DFT results

compound  space group  system  method  result
Sc5Si2Sb  Fmmm  Ti substituting for Sc (9-fold site), 1 in 20  r2SCAN meta-GGA  density of states within about 0.4 eV of the Fermi level 0.825 states/eV per atom; spin polarisation near the Fermi level 29.65 %; net spin moment of the cell 10.12 μB; largest spin moment on one atom 1.118 μB
tetragonal Ba2SrMg  No. 99  -  HSE06 hybrid DFT  density of states within about 0.4 eV of the Fermi level 1.123 states/eV per atom